First-principles data

[PET-OMAD-S (machine-learned potential)] ordered Zn0.5Hg0.5S (space group Pmn21): lowest optical phonon at the zone centre (negative if imaginary) = 17.36 cm⁻¹
[GFN1-xTB (tight binding)] In2Ga2NAs3 (space group Cm): lowest optical phonon at the zone centre (negative if imaginary) = -25.58 cm⁻¹
[optB88-vdW] ZrNbN2 (space group P4/mmm), +2.25% shear strain between [110] and [001]: lowest optical phonon at the zone centre (negative if imaginary) = 151.3 cm⁻¹
[CHGNet 0.3.0 (machine-learned potential)] Au2CrO2 (space group P-3m1), +1% biaxial strain in the (0001) plane: lowest optical phonon at the zone centre (negative if imaginary) = -33.77 cm⁻¹